Calculated properties

1. TaHf2S2Se4 in P3m1, trigonal, neutral S vacancy (V(S)) (next to 3 Ta), 36-atom supercell, referenced to the pure elements: PET-OMat-S (machine-learned potential) (remark: doubtful: it includes the strain energy of another functional's geometry) formation energy 2.50 eV
2. rubidium hexatitanate (Rb2Ti6O13) in C2/m, monoclinic, neutral Ti vacancy (V(Ti)) (site 2 of 3), 42-atom supercell, referenced to the pure elements: SOGGA (remark: doubtful: it includes the strain energy of another functional's geometry) formation energy 14.88 eV
3. Ga3In4Te6Se in P-1, triclinic, neutral In interstitial (In(i)), 28-atom supercell, referenced to the pure elements: DFT-HSE06 (remark: doubtful: it includes the strain energy of another functional's geometry) formation energy 0.90 eV
4. GaPtRh6 in C2/m, monoclinic, neutral Ga on the Pt site (Ga(Pt)), 32-atom supercell, referenced to the pure elements: vdW-DF3-opt2 (remark: doubtful: it includes the strain energy of another functional's geometry) formation energy -1.25 eV
5. CuRhScSi2 in I-4m2, tetragonal, neutral Cu on the Rh site (Cu(Rh)), 25-atom supercell, referenced to the pure elements: r2SCAN+rVV10 formation energy 1.09 eV
6. NbBaAs in P4/nmm, tetragonal, neutral As on the Nb site (As(Nb)), 24-atom supercell, referenced to the pure elements: MACE-MPA-0 (machine-learned potential) formation energy 0.45 eV
7. Cu3Sr5 in Fmmm, orthorhombic, neutral Cu vacancy (V(Cu)) (8-fold site), Cu-rich environment, 32 atoms per supercell: DFT-HSE06 (remark: doubtful: it includes the strain energy of another functional's geometry) formation energy 0.41 eV
8. Ga2CdSiO6 in P-3m1, trigonal, neutral Ga vacancy (V(Ga)), 40-atom supercell, referenced to the pure elements: DFT-HSE06 (remark: doubtful: it includes the strain energy of another functional's geometry) formation energy 9.47 eV